DFT results

MgPb₅ [R3̄c] by r2SCAN -> formation energy 0.01 eV per atom
WRe2B6 [Cmcm] by r2SCAN -> formation energy -0.42 eV per atom
RbPd₃Tl [R3̄m] by r2SCAN -> formation energy -0.02 eV per atom
CsNa₄Hg [I4/mcm] by r2SCAN -> formation energy -0.08 eV per atom
BiSnBr₂ [P3̄m1] by r2SCAN+rVV10 -> formation energy -0.56 eV per atom
Co₈N [Fm3̄m] by r2SCAN -> formation energy 0.08 eV per atom
KBiF₄ [P2₁] by r2SCAN -> formation energy -2.77 eV per atom
RhPtGa [Pnma] by r2SCAN -> formation energy -0.55 eV per atom
AcPtP [P6₃/mmc] by HSE06 -> formation energy -1.51 eV per atom
germanium arsenide [C2/m] by r2SCAN -> formation energy -0.06 eV per atom
BaAgSF [P4/nmm] by r2SCAN -> formation energy -2.27 eV per atom
beta-IrSn₄ by PBE -> formation energy -0.18 eV per atom
CdS2O7 [Pa-3], no spin by r2SCAN -> formation energy -1.33 eV per atom
Zn₃NiS₄ [Pm3̄m] by r2SCAN -> formation energy -0.60 eV per atom
LaZnBiSb [P4/nmm] by r2SCAN -> formation energy -0.69 eV per atom
Li₂Ni₃F₁₂ [P2] by r2SCAN -> formation energy -2.17 eV per atom